{"compound": "Ba2LaNbO6", "space_group": "C2/m", "method": "r2SCAN", "minimum first-shell distance around Nb [Å]": 2.005, "maximum first-shell Nb–neighbour separation r_max [Å]": 2.005}